{"formula": "wurtzite Al₀.₇₅Y₀.₂₅N(0001) capacitor with Zr(0001) electrodes under short-circuit boundary conditions", "case": "8 cation planes thick, ordered alloy with zigzag chains of the rarer cation, hcp Zr strained to fit the film, single domain, at the interface that the polarization points away from", "xc": "r2SCAN+rVV10", "remark": "not checked against measurements; an interface reacted", "d_int (last cation plane of the film to first plane of the electrode) [angstrom]": 2.28, "buckling of the first electrode layer [angstrom]": 0.10, "area-normalized Bader charge of the adjacent half-electrode [e/nm²]": 16.52, "mean Bader charge q_Bader of the film's outermost N [e]": -2.10, "max. height of film N above the film's terminating cation layer [angstrom]": 3.56}
{"formula": "RuAl(110)/FE-Hf₀.₅Zr₀.₅O₂(001) (Pca2_1)/RuAl(110) junction at zero bias (short circuit)", "case": "8 cation planes thick, ordered alloy, CsCl-type RuAl strained to fit the film, abrupt single-domain model, polarization counted from cubic fluorite, with 1 O added for each outermost cation at its top interface, polarized toward the top interface, at the interface that the polarization points toward", "xc": "r2SCAN+rVV10", "remark": "not checked against measurements; the film reconstructed here", "d_int (last cation plane of the film to first plane of the electrode) [angstrom]": 2.76, "buckling of the first electrode layer [angstrom]": 0.96, "area-normalized Bader charge of the adjacent half-electrode [e/nm²]": 9.33, "mean Bader charge q_Bader of the film's outermost O [e]": -1.36, "max. height of film O above the film's terminating cation layer [angstrom]": 1.54}
{"formula": "a shorted capacitor of polar (Pca21) Hf0.5Zr0.5O2 (001) between W(110) electrodes", "case": "8 cation planes thick, ordered alloy, bcc W strained to fit the film, abrupt single-domain model, polarization counted from cubic fluorite, with Ta in place of the metal of the electrode's first plane at its top interface, polarized away from the top interface, at the interface that the polarization points away from", "xc": "r2SCAN+rVV10", "remark": "not checked against measurements", "d_int (last cation plane of the film to first plane of the electrode) [angstrom]": 2.88, "buckling of the first electrode layer [angstrom]": 0.23, "area-normalized Bader charge of the adjacent half-electrode [e/nm²]": 4.70, "mean Bader charge q_Bader of the film's outermost O [e]": -1.35, "max. height of film O above the film's terminating cation layer [angstrom]": 1.54}
{"formula": "short-circuited HfN(111)/HfO₂(001)/HfN(111) capacitor with a polar Pca2_1 film and N-terminated electrodes", "case": "8 cation planes thick, rock-salt HfN strained to fit the film, abrupt single-domain model, polarization counted from cubic fluorite, at the interface that the polarization points toward", "xc": "r2SCAN+rVV10", "remark": "not checked against measurements; the electrode is strained by up to 5.8%; an electrode reconstructed; the film reconstructed here", "d_int (last cation plane of the film to first plane of the electrode) [angstrom]": 2.37, "buckling of the first electrode layer [angstrom]": 1.43, "area-normalized Bader charge of the adjacent half-electrode [e/nm²]": -1.90, "mean Bader charge q_Bader of the film's outermost O [e]": -1.28, "max. height of film O above the film's terminating cation layer [angstrom]": 0.28}
{"formula": "wurtzite-type Zn₀.₆₇Mg₀.₃₃O(0001) capacitor with Si-terminated CoSi₂(111) electrodes at zero bias", "case": "8 cation planes thick, ordered alloy with zigzag chains of the rarer cation, fluorite-type CoSi2 strained to fit the film, single domain, at the interface that the polarization points toward", "xc": "r2SCAN+rVV10", "remark": "not checked against measurements; an electrode reconstructed; an interface reacted", "d_int (last cation plane of the film to first plane of the electrode) [angstrom]": 2.21, "buckling of the first electrode layer [angstrom]": 0.10, "area-normalized Bader charge of the adjacent half-electrode [e/nm²]": -2.05, "mean Bader charge q_Bader of the film's outermost O [e]": -1.40, "max. height of film O above the film's terminating cation layer [angstrom]": -0.62}
{"formula": "a shorted capacitor of wurtzite Al0.75Y0.25N (0001) between Zr-ended ZrB2(0001) electrodes", "case": "8 cation planes thick, ordered alloy with zigzag chains of the rarer cation, AlB2-type ZrB2 strained to fit the film, abrupt single-domain model, at the interface that the polarization points toward", "xc": "r2SCAN+rVV10", "remark": "not checked against measurements; the electrode is strained by up to 5.6%", "d_int (last cation plane of the film to first plane of the electrode) [angstrom]": 2.54, "buckling of the first electrode layer [angstrom]": 0.17, "area-normalized Bader charge of the adjacent half-electrode [e/nm²]": 3.02, "mean Bader charge q_Bader of the film's outermost N [e]": -2.30, "max. height of film N above the film's terminating cation layer [angstrom]": -0.08}
{"formula": "a shorted capacitor of wurtzite Al0.67Sc0.33N (0001) on W(110) and under Al(111)", "case": "8 cation planes thick, ordered alloy with zigzag chains of the rarer cation, bcc W and fcc Al strained to fit the film, abrupt single-domain model, polarized away from the top interface, at the interface that the polarization points away from", "xc": "r2SCAN+rVV10", "remark": "not checked against measurements; an electrode reconstructed", "d_int (last cation plane of the film to first plane of the electrode) [angstrom]": 2.59, "buckling of the first electrode layer [angstrom]": 0.86, "area-normalized Bader charge of the adjacent half-electrode [e/nm²]": 5.80, "mean Bader charge q_Bader of the film's outermost N [e]": -2.28, "max. height of film N above the film's terminating cation layer [angstrom]": 0.59}
{"formula": "short-circuited TiN(111)/Hf₀.₅Zr₀.₅O₂(001)/TiN(111) capacitor with a polar Pca2_1 film and Ti-terminated electrodes", "case": "8 cation planes thick, ordered alloy, rock-salt TiN strained to fit the film, single domain, polarization counted from cubic fluorite, with Al in place of all the outermost cations and 1/2 O removed for each outermost cation at its top interface, polarized away from the top interface, at the interface that the polarization points toward", "xc": "r2SCAN+rVV10", "remark": "not checked against measurements; the film became distorted at an interface; the film reconstructed here", "d_int (last cation plane of the film to first plane of the electrode) [angstrom]": 2.64, "buckling of the first electrode layer [angstrom]": 0.19, "area-normalized Bader charge of the adjacent half-electrode [e/nm²]": 5.92, "mean Bader charge q_Bader of the film's outermost O [e]": -1.41, "max. height of film O above the film's terminating cation layer [angstrom]": 1.56}